CsTlF3 (Fm-3m), (110) plane strained biaxially by +1.6% by PBEsol => atomic volume 21.4 Å^3/atom
MoGeNi (I4mm) by PBEsol => atomic volume 13.2 Å^3/atom